Calculated properties

When the (100) surface of Ga2AlP3 (C2) (17.3 Å film) is calculated with r2SCAN+D4, the electron affinity (EA) is 4.22 eV.
We ran DFT-PBEsol on the (11-20) surface plane of Li3AcBi2 (P-3m1, #164) (slab thickness = 4.8 Å) and found that its electron affinity (EA) is 2.96 eV.
We ran mTASK on a sheet of WMo2Se3Te3 (remark: doubtful) and found that its electron affinity (EA) is 3.17 eV.
When the (010) surface plane of Ca2PbSnO6 (P21/c, #14) (slab thickness = 5.8 Å) is calculated with AM05, the electron affinity (EA) is 3.99 eV.
We ran HSE12s+SOC on the (11-20) surface of LaCu2InO4 (P-3m1) (9.0 Å film) and found that its electron affinity (EA) is 2.84 eV.
When the (100) surface of MgZnO2 (Pna21) (5.7 Å film) is calculated with DFT-HSE06, the electron affinity (EA) is 2.85 eV.
We ran DFT-r2SCAN on a nanosheet of 2H-cadmium iodide (4L) and found that its electron affinity (EA) is 3.78 eV.
When a neutral V_S center (next to 3 Hf) in a sheet of Hf2TiS4Se2 (supercell of 27 atoms) is calculated with DFT-r2SCAN, the electron affinity (EA) is 5.32 eV.